{"formula": "regular Si-O bond near the interface of HfO2/SiO2 on Si0.75Ge0.25(001) strained to Si", "case": "0.5 Å into the amorphous SiO2 from interface 1, the upper (001) face of Si0.75Ge0.25 against SiO2, total charge 0, reaction: Si-O + H2 → Si-H + H-O", "xc": "RPBE + transition-state theory with a kT/h prefactor", "remark": "one path at one site in one model; may include a change elsewhere in the stack; not checked against measurements", "log10 of the zero-point-corrected reverse rate per second (at 125 °C)": 4.0, "log10 of the zero-point-corrected reverse rate per second (at 400 °C)": 7.9}
{"formula": "gaseous BCl2(OtBu)", "case": "name: (tert-butoxy)dichloroborane", "xc": "ωB97X-D3(BJ)", "Hirshfeld charge on the B atom [e]": 0.21, "Hirshfeld charge on each Cl atom [e]": -0.08, "Hirshfeld charge on the tert-butoxo ligand [e]": -0.02}
{"formula": "gaseous TaO2(OH)", "case": "name: hydroxodioxotantalum", "xc": "ωB97M-V//ωB97X-D3(BJ)", "O 2p share of the orbital emptied by vertical ionization [%]": 98, "root-mean-square radius of the orbital emptied by vertical ionization [Å]": 1.6}
{"formula": "sapphire (Al2O3)", "case": "Ge_Al defect, -1 charge state, 1 × 10²⁰ defects per cm³, excluding phonon scattering by free carriers", "xc": "PBEsol (partly with r2SCAN force constants) + T-matrix and Boltzmann transport", "remark": "the same calculation in r2SCAN missed its lab check on dopants that give free carriers; the defect's scattering is probably a little low", "mean phonon-defect scattering rate from the force-constant change alone (2 THz) [ns⁻¹]": 0.65, "mean phonon-defect scattering rate from the force-constant change alone (3 THz) [ns⁻¹]": 3.6, "mean phonon-defect scattering rate from the force-constant change alone (4 THz) [ns⁻¹]": 15, "mean phonon-defect scattering rate from the force-constant change alone (6 THz) [ns⁻¹]": 140, "mean phonon-defect scattering rate from the force-constant change alone (8 THz) [ns⁻¹]": 140, "mean phonon-defect scattering rate from the force-constant change alone (12 THz) [ns⁻¹]": 180}
{"formula": "bare C54-TiSi2(001)", "case": "C atom (bonded to 3 H and Pt; one of 2 alike) of intact adsorbed Pt(MeCp)Me3, coverage 0.64 per nm²", "xc": "r2SCAN on r2SCAN+rVV10 geometries", "remark": "the thin slab distorts; the surface is metastable, as it has a lower form; partly dissociated, with a bond stretched by over 18%; at best metastable, as a reacted form is lower", "Bader charge of C (ground state) [e]": -0.15, "Bader charge of C (with the core hole, counting its charge) [e]": -1.08, "adsorbate's gain of Bader electrons with the core hole (which overstates the charge transfer)": 0.87, "range of the initial-state C 1s shifts over the like atoms (highest less lowest) [eV]": 0.07}
{"formula": "CuInPt2", "sg": "P4/mmm", "xc": "r2SCAN (VASP)", "remark": "not checked against measurements", "product ρλ of resistivity and mean free path (constant mean free path, along a) [×10⁻¹⁶ Ω m²]": 19.0, "product ρλ of resistivity and mean free path (constant mean free path, along c) [×10⁻¹⁶ Ω m²]": 12.0, "product ρλ of resistivity and mean free path (constant mean free path, averaged over directions) [×10⁻¹⁶ Ω m²]": 15.9}
{"formula": "Ab Bc-stacked BN bilayer at 0° twist", "case": "compressive normal stress of 0.5 GPa across the layers, letters run bottom to top, capital letters denote anions", "xc": "optB86b-vdW", "remark": "not checked against measurements; sensitive to the choice of valence shells", "interlayer spacing between the facing atomic planes [Å]": 3.222}
{"formula": "SiF2CH3 on Co/Si-terminated CoSi(100)", "xc": "rev-vdW-DF2", "net Bader charge on the adsorbate [e]": 0.01, "work function change on adsorption (one adsorbate per 1.17 nm²) [eV]": 0.38, "highest harmonic wavenumber of the adsorbate [cm-1]": 3023}